Ba1 La1 P1 Se1 in R3m by MACE-MPA-0 (machine-learned potential) => V/N 32.3 Å3/atom
Sb3 Se2 in R-3m, neutral point defect Sb_{i}, in the antimony-rich limit, using a cell of 35 atoms by optB88-vdW (remark: doubtful: it includes the strain energy of another functional's geometry) => E_f 1.67 eV
(110) Ag2 In1 Mg1 surface in Fm-3m, 4.7 Å thin film by DFT-PBEsol => surface formation energy 0.79 J m-2
Rb2KMnF6 in I4/m, S substituting for F (4-fold site), 1 in 18 by WC (remark: doubtful: it includes the strain energy of another functional's geometry) => substitutional energy 3.87 eV
Cd5 Se2 Te3 in Cm, point defect P_{Se}, 1 of 6 replaced by DFT (LDA) (remark: doubtful: it includes the strain energy of another functional's geometry) => substitutional energy 1.76 eV
double perovskite Cs2NaBiCl6, point defect Se_{Cl}, 1 of 18 replaced by DFT-PBEsol => total spin moment m_s of the cell 1 μB, maximum atom-resolved spin moment 0.652 μB
Nb1 Ni2 Si2 in I4/mmm, point defect Cu_{Ni}, 1 of 10 replaced by DFT-r2SCAN => electronic density of states near the Fermi level (within about 0.4 eV) 0.471 states/eV per atom
TaNb5W4Mo2 in I4mm by DFT-PBEsol => electronic density of states near the Fermi level (within about 0.4 eV) 0.702 states/eV per atom, mixing energy relative to Ta3W2Mo and Nb3W2Mo in the P4/mmm structure -0.707 meV/atom